Calculated properties

rMS-RPBEl run on Cs2NiBr5 (P4/mmm) (remark: doubtful: it includes the strain energy of another functional's geometry) finished: formation energy from the elements = -1.07 eV atom⁻¹